| Crystal | Case | Method | Remark | net Bader charge of the zinc atom in the ground state [e] | net Bader charge of the core-ionized zinc atom, core-hole charge included [e] | Peak-to-peak variation of the initial-state zinc 2p3/2 shift among like atoms [eV] |
|---|---|---|---|---|---|---|
| hydroxyl-terminated wurtzite ZnO(0001) with bridging OH at a surface density of 5.6 nm⁻² | surface Zn atom (bonded to 4 O; 1.3 Å below the adsorbate-free surface's top heavy atom; one of 4 alike) beside reacted InMe3 (split into C2H6In (on O) and CH3 (on Zn)), adsorbed at an areal density of 0.92/nm² | r²SCAN on r²SCAN+rVV10 geometries | the slab has an unscreened polarization field; other products may be lower | 1.29 | 1.86 | 0.10 |
| OH-terminated amorphous InGaZnO₄ (6.9 OH nm⁻²) | surface Zn atom (bonded to 4 O; 1.8 Å below the surface's top heavy atom; one of 2 alike) | r²SCAN on r²SCAN+rVV10 geometries | one small patch, and a learned potential made the glass; the surface is metastable, as it has a lower form | 1.29 | 1.89 | 0.12 |